Computed values

At the r2SCAN on r2SCAN+rVV10 geometries level, a surface N atom (bonded to H and Si, and to Zr of the adsorbate; accepting an H bond from N; 0.1 Å above the adsorbate-free surface's top heavy atom) beside the adsorbed product of the step N-Zr(NMe2)3* + NH3 → N-Zr(NH2)(NMe2)2* + HNMe2 (earlier: Zr(NMe2)4 binds at N-H and loses NMe2 as HNMe2) on β-Si3N4(0001) with 6.0 NH2 and 6.0 NH per nm² (coverage 0.67 per nm²) (remark: the product may have lower forms) shows a N Bader charge (ground state) of -1.81 e and a Bader charge on core-ionised N, counting the hole's positive charge of -1.49 e.